SnPdCdLi (F-43m, No. 216) by PBEsol → C44 56.46 GPa, Poisson's ratio (Hill) 0.348